Calculated properties

- Y$_3$Al$_5$O$_{12}$ garnet, beryllium replacing yttrium (Be$_{Y}$): HSE06 (remark: not checked against measurements) ZPL of the conduction-band-to-defect transition (initial charge state 0) 4.98 eV, lattice reorganization energy λ (e⁻ capture, initial q = 0) 1.37 eV, avg. phonon energy (e⁻ capture at q = 0) 67 meV, lower bound on the HR factor for electron capture at charge 0 20.4, classical barrier for nonradiative electron capture in the 0 charge state 2.38 eV, luminescence peak if a centre of charge 0 captures an electron radiatively 3.61 eV
- the reaction CHNH2* → NH2* + CH* on Al-terminated D023-ZrAl3(110): optB88-vdW//rev-vdW-DF2 (remark: the same calculation in rev-vdW-DF2 missed its lab check) E$_{TS}$ − E$_{IS}$, with the adsorbed reactant as initial state 0.67 eV
- thermal ALD MoSi$_2$ from MoF$_6$ + SiH$_4$ + H$_2$ (in that order) on Mo/Si-terminated tetragonal MoSi$_2$(110), doses: 10 Pa for 2 s then 100 Pa for 10 s then 100 Pa for 10 s, with 5 s purges: a mean-field microkinetic model on r2SCAN+rVV10//rev-vdW-DF2 (worse than guessing on published processes) (remark: this model missed its lab check; some by-products' volatility is assumed; saturation is unsure, as dense layers rebuild the surface; self-limited growth; the amount may depend on the film's assumed reach) net growth per cycle (GPC) of Mo at 300 °C 0.60 atoms/nm², net growth per cycle (GPC) of Si at 300 °C 1.2 atoms/nm², net growth per cycle (GPC) of Mo at 400 °C 2.5 atoms/nm², net growth per cycle (GPC) of Si at 400 °C 5.0 atoms/nm²
- reactant complex of the gas-phase silylation Ir(acac)(CO)2 + Si2Cl6 → Ir(SiCl3)(CO)2 + SiCl3OC(CH3)(CHC(CH3)(O)), singlet; acac: acetylacetonate: ωB97X-D3(BJ) Ir-O bond length (bond that breaks during the reaction) 2.04 Å, Mayer bond order of the Ir–O bond broken in the reaction 0.95, length of the Si-Si bond cleaved in the reaction 2.33 Å, Mayer bond order of the Si-Si bond cleaved in the reaction 0.90, distance between the Ir and Si atoms that become bonded in the reaction 4.04 Å, Mayer bond order for the iridium–silicon bond established in the course of the reaction 0.00
- a-InGaZnO$_4$ (6.9 OH/nm²), band of the skeletal bend at Al bonded to C and three O (mixed with the Ga-O stretch of O bonded to Al, Ga and Zn; the higher in wavenumber of 2 such; one mode per cell) at the reacting site before the step O-AlMe(OiPr)* + H2O → O-Al(OH)(OiPr)* + CH4 (earlier: AlMe2(OiPr) monomer binds at O-H and loses Me as CH4), 1.2 nm² surface cell: GGA-PBEsol (remark: such values missed their lab check in r2SCAN+rVV10; one small patch, and a learned potential made the glass; less sure, as it couples to atoms that were held) vibrational frequency in the harmonic approximation 503 cm⁻¹
- amorphous 2:3:1 indium-gallium-zinc oxide, Ga atom (bonded to 4 O at 1.85 to 1.95 Å), defect-free quenched configuration #7: LAK on r2SCAN geometries (remark: such values missed their lab check; a learned potential made the glass) quadrupole interaction constant C_Q of the ⁷¹Ga nucleus -25.8 MHz
- bare Si(111), with adatoms and rest atoms (2×2), C atom (in C2H4O2; bonded to 3 H and C) of reacted acetic acid (inserted into a surface Si-Si bond), coverage 0.65 per nm²: PBEsol ΔSCF on r2SCAN+rVV10 geometries (remark: not checked against measurements; the real surface's full reconstruction is left out; other products may be lower) C 1s core-level shift (CLS) from the line of C with bonds to 3 H and to C in gas-phase AcOH -2.55 eV
- a-Ga-Zn-O (cation ratio Ga:Zn = 1:1), O atom (bonded to 1 Ga and 2 Zn; 2.75 Å from the defect) at an O vacancy (charge +2; the missing O was bonded to 4 Zn; nearest metals Zn at 2.3 Å, Zn at 2.5 Å, Zn at 2.7 Å, Zn at 2.7 Å and Ga at 3.3 Å): r²SCAN (remark: such values missed their lab check; a learned potential made the glass) nuclear quadrupole coupling constant C_Q of ¹⁷O 5.79 MHz, EFG tensor asymmetry 0.58
- vitreous MgSiO$_3$, one N2 molecule: r2SCAN+rVV10 (remark: not checked against measurements; a learned potential made the glass) incorporation energy at the lowest-energy site (relative to the isolated gas species, negative if bound, median of 5 supercells) 0.25 eV, incorporation energy with zero-point correction at the most stable site (from the free gas, negative if exothermic, median over 5 cells) 0.32 eV
- amorphous In-Ga oxide (In:Ga = 1:2), 17 O atoms (those within 4 Å of the defect) at an O vacancy holding one H (charge -1; as H on metal; the missing O was bonded to 2 In and 2 Ga; nearest metals In at 1.8 Å, Ga at 2.0 Å, In at 2.1 Å, Ga at 2.5 Å and Ga at 3.7 Å): r²SCAN (remark: not checked against measurements; a learned potential made the glass; metals trap two of the electrons, and in HSE06 such forms are almost never as stable as charge +1; without the cell's charged background, about 0.2 eV higher per unit of positive charge) mean initial-state chemical shift in O 1s binding energy with respect to the same sites in the defect-free host -0.10 eV
- rutile (titanium(IV) oxide), iridium replacing titanium (Ir$_{Ti}$), charge +3, spin 1, about D2h symmetry, nucleus: O with 3 Ti at 1.94 to 1.98 Å, 3.54 Å from the atom with the most spin, mean of 4 alike: r2SCAN on HSE06 geometries (remark: the ground state is unsure) e²qQ/h for ¹⁷O 1.38 MHz, spin density integrated over the atom's Voronoi cell 0.010 electrons
- bilayer of GaSe-type GaInS2 (S-Ga-In-S from the bottom) on GaSe-type GaInS2 (S-In-Ga-S from the bottom) midway between AbbA BaaB and AbbA CbbC stacking, stacking listed bottom to top, anions in uppercase: LDA (remark: not checked against measurements) energy relative to AbbA BaaB stacking 15.86 meV per unit cell, interlayer spacing d (between the facing atomic planes) 3.081 Å
- a-In-Ga-O (cation ratio In:Ga = 2:1), O atom (bonded to 3 In and 1 Ga at 2.08 to 2.17 Å), defect-free quenched configuration #6: r2SCAN with semicore states (remark: such values missed their lab check; a learned potential made the glass) nuclear quadrupole coupling constant C_Q of ¹⁷O 0.66 MHz
- V_O at the 180° (010) domain wall in orthorhombic Pca2_1 Hf$_{0.5}$Zr$_{0.5}$O$_2$, with the tetragonal pattern kept and the polar layers in register, cations ordered in planes that alternate along c, at -2% biaxial strain across the polar axis, charge 0, defect at (0.25, 0.75, 0.25) of the non-polar parent's cell, 3-fold O site, one defect per 53 Å² of wall: r2SCAN on r2SCAN+rVV10 geometries (remark: not checked against measurements) E$_{bind}$ (defect–wall, positive when attractive) 0.149 eV, magnitude of the defect energy difference between the two domains 0.036 eV
- hafnium(IV) silicate in I4$_1$/amd, boron–yttrium complex (B$_{Si}$–Y$_{Hf}$), defect charge 0, Cs point symmetry: r²SCAN average B–O bond length over 2 bonds to the defect B 1.378 Å, total spin magnetic moment 0 Bohr magnetons
- ordered Hf$_{0.5}$Zr$_{0.5}$O$_2$ in Pc, tantalum–vacancy complex (Ta$_{Hf}$–v$_{O}$), atomically ordered alloy, global-minimum geometry for each charge state q: HSE06 (remark: the supercell may bias an open shell's anisotropy; not checked against measurements) hydrostatic strain-induced shift in formation energy for charge state q = 0 at ΔV/V = -1.5% -82 meV, hydrostatic strain-induced shift in formation energy for charge state q = 0 at ΔV/V = +1.5% 74 meV, change in defect formation energy at -2% biaxial strain in the (001) plane for charge state 0 -140 meV, change in defect formation energy at +2% biaxial strain in the (001) plane for charge state 0 60 meV, formation energy change ΔE$_{form}$ of the defect in charge state 0 (uniaxial stress ∥ [100], -1% strain) -25 meV, formation energy change ΔE$_{form}$ of the defect in charge state 0 (uniaxial stress ∥ [100], +1% strain) 16 meV
- V_O near the a-SiO$_2$/β-Ga$_2$O$_3$(-201) interface, 5.1 Å into the amorphous SiO2 from interface 1, total charge 0, reaction: Si-Si + a free H atom → Si• + H-Si, or a bridge of H: HSE06 + transition-state theory with a kT/h prefactor (remark: one path at one site in one model; not checked against measurements) base-10 logarithm of the reverse rate constant (s⁻¹) including zero-point energy at 125 °C -1.1, base-10 logarithm of the reverse rate constant (s⁻¹) including zero-point energy at 400 °C 4.8
- alpha-Al2O3 in R-3c, C on Al's site next to La on Al's site, charge +1, atom: Al with 6 O at 1.79 to 2.25 Å, 3.1 Å from the defect: r²SCAN Al Bader charge q (ground state) 2.50 e, Bader charge difference Δq of Al (defective minus pristine crystal) -0.01 e
- ferroelectric orthorhombic hafnium(IV) oxide, yttrium–vacancy complex (Y$_{Hf}$–v$_{O}$), charge +2, spin 1/2, on the O site with 3 Hf at a mean 2.10 Å, about C1 symmetry, nucleus: Hf with 7 O at 2.05 to 2.21 Å, 2.13 Å from the atom with the most spin: HSE06 (remark: the electron may be partly the host's own; the isotropic part lacks core polarization) isotropic component of the ¹⁷⁷Hf hyperfine tensor -22.6 MHz, ¹⁷⁷Hf dipolar HFC A$_{dip}$ (A∥ = A$_{iso}$ + 2A_dip) 0.72 MHz
- an N vacancy with added 2 F near the interface of Si3N4 on the polar faces of Al0.25Ga0.75N, 1.4 Å into the Al0.25Ga0.75N from interface 1, the metal face, (0001), of Al0.25Ga0.75N against Si3N4: HSE06 (remark: one site in one model; shallow levels aren't counted) lowest-energy charge state with the Fermi level at the Al$_{0.25}$Ga$_{0.75}$N valence band edge 1 e, most stable defect charge when the Fermi energy is at the bottom of the Al$_{0.25}$Ga$_{0.75}$N conduction band -1 e
- monoclinic zirconium(IV) oxide, nitrogen–scandium complex (N$_{O}$–Sc$_{Zr}$), charge +1, spin 1/2, on the O site with 3 Zr at a mean 2.09 Å, about C1 symmetry, nucleus: O with 2 Zr at 2.03 to 2.12 Å and 1 Sc at 2.12 Å, 2.65 Å from the atom with the most spin: r2SCAN on HSE06 geometries e²qQ/h for ¹⁷O 0.18 MHz, spin density integrated over the atom's Voronoi cell 0.025 electrons
- amorphous 2:1:2 indium-gallium-zinc oxide, Zn atom (neighbours O at 1.91, 1.97, 2.00 and 2.07 Å; nearest metal Zn at 2.92 Å; 2.37 Å from the defect) at interstitial H (charge +1; as a hydroxyl; nearest metals Zn at 2.4 Å, Zn at 2.4 Å, In at 2.5 Å, In at 2.6 Å and Ga at 2.7 Å): HSE06 on r2SCAN geometries (remark: such values missed their lab check; a learned potential made the glass) ⁶⁷Zn quadrupolar coupling constant C_Q 24.2 MHz, EFG tensor asymmetry 0.43
- dissociation of adsorbed WOI$_3$ into adsorbed WI$_3$ and O on W(110): harmonic transition-state theory on rev-vdW-DF2 (remark: this method missed its lab check on barriers; a bond is so stretched that an adsorbate may be little more than its pieces; further bonds break past the saddle) base-10 logarithm of the per-site reverse rate constant in s⁻¹ at 300 °C and unit coverages 4.8
- the third transition state in the aqueous cleavage of the Si-O bond of Si(C(CH3)3)(OH)2-OSiH3 (a cluster model of a low-k film or a silane's monolayer) by HF with H3O⁺, 3 further explicit waters, etchant at 1 mol/L, its parts already together, associative path; at this point: H transfer: ωB97M-V/SMD//B3LYP-D4 WBI(Si–O_leaving) 0.34, intrinsic atomic orbital partial charge on the central silicon atom 1.80 e, IAO charge q(O) of the leaving atom -0.83 e